Simulation summary

GGA-PBE gives Sn replacing As (site 2 of 2) in In6P3As2Sb in P3m1 (sublattice concentration 1/6) (remark: doubtful) a net μ_spin per cell of 0.000 μ_B and a maximum local spin moment of 0.000 μ_B.
GGA-PBEsol predicts that the (110) facet of bct Sn in I4/mmm (20.1 Å thick film) (remark: doubtful: it includes the strain energy of another functional's geometry) has a surface energy σ of 0.5 J/m². When Sn (I41/amd) is measured, the mean surface energy is 0.68 J/m² (solid at melting point).